Calculations on the short-circuited TiN(111)/Pca2_1-Hf0.5Zr0.5O2(001)/TiN(111) heterostructure with each electrode terminated by its Ti plane (8 cation planes thick, ordered alloy, rock-salt TiN strained to fit the film, abrupt single-domain model, polarization counted from cubic fluorite, with Ta in place of all the outermost cations and 1/2 O added for each outermost cation at its top interface, polarized toward the top interface, planes counted from the interface that the polarization points away from) with r²SCAN+rVV10 (remark: not checked against measurements) yield a Bader charge averaged over the cations in cation plane 1 of 2.21 e, a Bader charge averaged over the cations in cation plane 2 of 2.67 e, a Bader charge averaged over the cations in cation plane 3 of 2.67 e, a Bader charge averaged over the cations in cation plane 4 of 2.67 e, a Bader charge averaged over the cations in cation plane 5 of 2.67 e and a Bader charge averaged over the cations in cation plane 6 of 2.67 e.

Calculations on a shorted capacitor of polar (Pca21) HfO2 (001) between Ti-ended TiB2(0001) electrodes (8 cation planes thick, AlB2-type TiB2 strained to fit the film, abrupt single-domain model, polarization counted from cubic fluorite, planes counted from the interface that the polarization points away from) with r²SCAN+rVV10 (remark: not checked against measurements) yield a Bader charge averaged over the cations in cation plane 1 of 2.20 e, a Bader charge averaged over the cations in cation plane 2 of 2.65 e, a Bader charge averaged over the cations in cation plane 3 of 2.66 e, a Bader charge averaged over the cations in cation plane 4 of 2.66 e, a Bader charge averaged over the cations in cation plane 5 of 2.66 e and a Bader charge averaged over the cations in cation plane 6 of 2.65 e.

With r²SCAN+rVV10, we obtain for a NiSi2(110)/Pca2_1-HfO2(001)/NiSi2(110) heterostructure under short-circuit boundary conditions (8 cation planes thick, fluorite-type NiSi2 strained to fit the film, abrupt single-domain model, polarization counted from cubic fluorite, polarized from bottom to top, with one O moved from the film's outermost layer into the electrode at the bottom interface, one per 79 Å², neutral cell, planes counted from the interface that the polarization points away from) (remark: not checked against measurements) a Bader charge averaged over the cations in cation plane 1 of 2.50 e, a Bader charge averaged over the cations in cation plane 2 of 2.65 e, a Bader charge averaged over the cations in cation plane 3 of 2.65 e, a Bader charge averaged over the cations in cation plane 4 of 2.65 e, a Bader charge averaged over the cations in cation plane 5 of 2.65 e and a Bader charge averaged over the cations in cation plane 6 of 2.66 e.

Calculations on monoclinic P21/c Hf0.5Zr0.5O2 (001) sandwiched between O-terminated IrO2(100) electrodes under short-circuit conditions (8 cation planes thick, ordered alloy, clamped to the polar phase's lattice, twofold axis a along the polar phase's long axis, rutile IrO2 strained to fit the film, abrupt single-domain model, planes counted from an interface, mean of both sides) with r²SCAN+rVV10 (remark: not checked against measurements) yield a Bader charge averaged over the cations in cation plane 1 of 2.63 e, a Bader charge averaged over the cations in cation plane 2 of 2.66 e, a Bader charge averaged over the cations in cation plane 3 of 2.66 e and a Bader charge averaged over the cations in cation plane 4 of 2.66 e.